First-principles data

When an isolated system of one neutral iron atom and one neutral yttrium atom (lowest-energy state found, zero impact parameter, as a function of c.m. collision energy) is calculated with scalar-relativistic CCSD(T) (remark: not checked against measurements; a point of its curve is missing; less sure, as one determinant describes the pair poorly), the distance of closest approach (at 1 eV) is 1.647 Å and the distance of closest approach (at 3 eV) is 1.562 Å.
When an isolated system of one neutral osmium atom and one neutral mercury atom (lowest-energy state found, zero impact parameter, as a function of c.m. collision energy) is calculated with scalar-relativistic LDA (remark: not checked against measurements; lacks spin-orbit coupling, which matters here), the distance of closest approach (at 1 eV) is 2.134 Å, the distance of closest approach (at 3 eV) is 1.998 Å, the distance of closest approach (at 10 eV) is 1.791 Å, the distance of closest approach (at 30 eV) is 1.548 Å and the distance of closest approach (at 100 eV) is 1.268 Å.